Calculations on GaAlBSbP2 (space group C2) with PBEsol yield a bulk modulus of 86 GPa.
With PET-MAD-S 1.6 (machine-learned potential), we obtain for Ag₂PbCl₄ (space group C2/m) a bulk modulus of 24 GPa.